According to r2SCAN+U, Ca₂TiVO₆ (No. 14) has a magnetization of 0.11 T. At the r2SCAN+rVV10 level, Zr2AsTe2 (R-3m) shows a mean ε2 over 800–2500 nm (interband only, no Drude term) of 9.2.